Calculated properties

We ran HSE06 ΔSCF on r2SCAN+rVV10 geometries on a C atom (in CH3S; bonded to 3 H and S) of reacted MeSH (split into CH3S (on Hf) and H (on O)) on bare, unpassivated ($\bar{1}$11) surface of the monoclinic polymorph of HfO$_{2}$ (0.76 nm⁻² coverage) (remark: its lab check passed, but had no case like this; other products may be lower) and found that its core-level C 1s binding energy (from the vacuum level of the adsorbate-free surface, calibrated to one measured line) is 290.16 eV.

When a C atom (bonded to 3 H and C; one of 6 alike) of intact adsorbed Al(OiPr)3 on hydroxylated α-Al2O3(0001), with 15.3 bridging OH per nm² (coverage 0.73 per nm²) is calculated with r2SCAN ΔSCF on r2SCAN+rVV10 geometries (remark: its lab check passed, but had no case like this), the core-level C 1s binding energy (from the vacuum level of the adsorbate-free surface, calibrated to one measured line) is 289.22 eV.

We ran PBEsol ΔSCF on r2SCAN+rVV10 geometries on a C atom (in C7H9O3Ru; bonded to 3 H and C) of the adsorbed product of the step O-Ru(EtCp)* + O3 → O-Ru(EtCpO3)* (earlier: Ru(EtCp)(dmpd) binds at O-H and loses dmpd as Hdmpd; dmpd = 2,4-dimethylpentadienyl) on α-cristobalite SiO$_{2}$(101) with 4.9 Q³ silanols/nm² (0.61 nm⁻² coverage) (remark: its lab check passed, but had no case like this; the product may have lower forms) and found that its core-level C 1s binding energy (from the vacuum level of the adsorbate-free surface, calibrated to one measured line) is 289.87 eV.

When a C atom (in C6H5CoO; bonded to H, 2 C and Co; one of 3 alike) of the adsorbed product of the step CoCp(CO)2 → Co(C5H5)(CO)* + CO* on clean (110) surface of copper (0.93 nm⁻² coverage) is calculated with r2SCAN ΔSCF on r2SCAN+rVV10 geometries (remark: its lab check passed, but had no case like this; the product may have lower forms), the core-level C 1s binding energy (from the Fermi level, calibrated to one measured line) is 284.59 eV.

We ran PBEsol ΔSCF on r2SCAN+rVV10 geometries on a C atom (in a molecule with no bond to the surface; bonded to 3 H and C; one of 3 alike) of intact adsorbed dicobalt hexacarbonyl tert-butylacetylene on β-Si$_{3}$N$_{4}$(0001) surface with 6.0 NH$_{2}$ and 6.0 NH groups per nm² (0.67 nm⁻² coverage) (remark: its lab check passed, but had no case like this) and found that its core-level C 1s binding energy (from the vacuum level of the adsorbate-free surface, calibrated to one measured line) is 289.51 eV.

We ran r2SCAN ΔSCF on r2SCAN+rVV10 geometries on a C atom (in CH3; bonded to 3 H, and to Si of the surface) of reacted SiMe3(NMe2) (split into C4H12NSi (on C and Si) and CH3 (on Si)) on clean (11$\bar{2}$0) surface of the 4H polytype of SiC (0.93 nm⁻² coverage) (remark: its lab check passed, but had no case like this; other products may be lower) and found that its core-level C 1s binding energy (from the vacuum level of the adsorbate-free surface, calibrated to one measured line) is 288.80 eV, its core-level C 1s binding-energy shift (relative to the substrate's own line) is 0.99 eV, its initial-state part of the C 1s shift (relative to the substrate's own line) is -0.19 eV and its final-state (screening) part of the C 1s shift (relative to the substrate's own line) is 1.18 eV.

We ran RPBE ΔSCF on r2SCAN+rVV10 geometries on a C atom (in C9H24N3Zr; bonded to 2 H, N, C and Zr) of reacted Zr(NEtMe)4 (split into C9H24N3Zr (on Mo and O) and C3H8N (on Mo)) on 0.5 ML O(3-fold hollow)/Mo(110)-(2×1) (0.55 nm⁻² coverage) (remark: its lab check passed, but had no case like this; other products may be lower) and found that its core-level C 1s binding energy (from the Fermi level, calibrated to one measured line) is 285.93 eV.